## copper (Cu) (space group Fm-3m), interstitial N paired with Zn substituting for Cu, supercell with 108 lattice sites
r²SCAN results
remark: not checked against measurements
maximum binding energy among the configurations examined (attraction positive): 0.006 eV